Compound & Symmetry & Case & Functional & Remark & Result \\
\hline
AlPt & #198 & 0.2 at.% Al-rich & PBEsol + transition-state theory with r2SCAN vibrations & the same calculation in r2SCAN missed its lab check on diffusion in compounds; a lower path may exist & Ea of the net-transport (non-tracer) diffusivity of Al at 300 °C 2.78 eV; log10 of the mass-transport (non-tracer) diffusion coefficient of Al in cm²/s at 100 °C -42.6; log10 of the mass-transport (non-tracer) diffusion coefficient of Al in cm²/s at 300 °C -29.5; log10 of the mass-transport (non-tracer) diffusion coefficient of Al in cm²/s at 400 °C -25.9 \\
tantalum trialuminide & #139 & stoichiometric, D0_22 structure & RPBE + transition-state theory with r2SCAN vibrations & the same calculation in r2SCAN missed its lab check on diffusion in compounds; a lower path may exist & diffusion activation energy Q of Al in the c direction at 300 °C (net atomic transport, not tracer) 2.56 eV; log₁₀ of the c-axis Al diffusivity for net mass transport (not the tracer diffusivity) in cm²/s at 100 °C -35.6; log₁₀ of the c-axis Al diffusivity for net mass transport (not the tracer diffusivity) in cm²/s at 300 °C -23.6; log₁₀ of the c-axis Al diffusivity for net mass transport (not the tracer diffusivity) in cm²/s at 400 °C -20.2 \\
Al3Zr4 & #191 & stoichiometric composition & PBEsol + transition-state theory with r2SCAN vibrations & the same calculation in r2SCAN missed its lab check on diffusion in compounds; leaves out a mechanism that could be faster; a lower path may exist & diffusion activation energy Q of Al in the c direction at 300 °C (net atomic transport, not tracer) 5.07 eV; log₁₀ of the c-axis Al diffusivity for net mass transport (not the tracer diffusivity) in cm²/s at 100 °C -66.5; log₁₀ of the c-axis Al diffusivity for net mass transport (not the tracer diffusivity) in cm²/s at 300 °C -42.7; log₁₀ of the c-axis Al diffusivity for net mass transport (not the tracer diffusivity) in cm²/s at 400 °C -36.0 \\
AlZr & #63 & stoichiometric composition & PBEsol + transition-state theory with r2SCAN vibrations & the same calculation in r2SCAN missed its lab check on diffusion in compounds; a lower path may exist & diffusion activation energy Q of Al in the c direction at 300 °C (net atomic transport, not tracer) 3.13 eV; log₁₀ of the c-axis Al diffusivity for net mass transport (not the tracer diffusivity) in cm²/s at 100 °C -43.3; log₁₀ of the c-axis Al diffusivity for net mass transport (not the tracer diffusivity) in cm²/s at 300 °C -28.6; log₁₀ of the c-axis Al diffusivity for net mass transport (not the tracer diffusivity) in cm²/s at 400 °C -24.5 \\
Al3Pt2 & #164 & 0.2 at.% Al-rich & RPBE + transition-state theory with r2SCAN vibrations & the same calculation in r2SCAN missed its lab check on diffusion in compounds; a lower path may exist & diffusion activation energy Q of Al in the c direction at 300 °C (net atomic transport, not tracer) 1.26 eV; log₁₀ of the c-axis Al diffusivity for net mass transport (not the tracer diffusivity) in cm²/s at 100 °C -19.8; log₁₀ of the c-axis Al diffusivity for net mass transport (not the tracer diffusivity) in cm²/s at 300 °C -13.9; log₁₀ of the c-axis Al diffusivity for net mass transport (not the tracer diffusivity) in cm²/s at 400 °C -12.2 \\
WAl5 & #182 & 0.2 at.% Al-rich & r2SCAN + transition-state theory with r2SCAN vibrations & this method missed its lab check on diffusion in compounds; a lower path may exist & diffusion activation energy Q of Al in the c direction at 300 °C (net atomic transport, not tracer) 2.57 eV; log₁₀ of the c-axis Al diffusivity for net mass transport (not the tracer diffusivity) in cm²/s at 100 °C -35.4; log₁₀ of the c-axis Al diffusivity for net mass transport (not the tracer diffusivity) in cm²/s at 300 °C -23.2; log₁₀ of the c-axis Al diffusivity for net mass transport (not the tracer diffusivity) in cm²/s at 400 °C -19.9; pre-exponential factor of the net-transport (non-tracer) diffusion coefficient of Al along the c axis 0.2 cm²/s; ΔV* for Al diffusion ∥ c (net transport, not tracer) 1.00 atomic volumes \\
MoAl5 & #167 & 0.2 at.% Al-rich & RPBE + transition-state theory with r2SCAN vibrations & the same calculation in r2SCAN missed its lab check on diffusion in compounds; a lower path may exist & diffusion activation energy Q of Al in the c direction at 300 °C (net atomic transport, not tracer) 1.51 eV; log₁₀ of the c-axis Al diffusivity for net mass transport (not the tracer diffusivity) in cm²/s at 100 °C -21.6; log₁₀ of the c-axis Al diffusivity for net mass transport (not the tracer diffusivity) in cm²/s at 300 °C -14.5; log₁₀ of the c-axis Al diffusivity for net mass transport (not the tracer diffusivity) in cm²/s at 400 °C -12.5 \\